First-principles data

Q: What does HSE give for cubic YAlF₆ [Fm-3m, cubic]?
A: The theoretical direct gap Eg,dir is 9.555 eV.

Q: What does HSE give for monoclinic CsKScBiS₄ [P2/m, monoclinic]?
A: The theoretical direct gap Eg,dir is 2.803 eV.

Task: estimate the GGA-PBEsol result for TiPt4Al [Cmmm] (on the lattice of TiCu4Al).
Answer: wavenumber of the lowest-lying optical phonon at the Brillouin zone centre (negative if imaginary) -105.6 1/cm

Q: What does r²SCAN give for orthorhombic Pt₂CuAl [Cmmm, orthorhombic]?
A: The D_calc is 14.45 g/cm3, the average nearest-neighbor distance ⟨dNN⟩ is 2.642 Å, the length of lattice vector a is 5.610 Å, the unit cell dimension b is 6.907 Å, the unit-cell edge length c is 2.852 Å and the minimum distance from Pt to any other atom is 2.642 Å.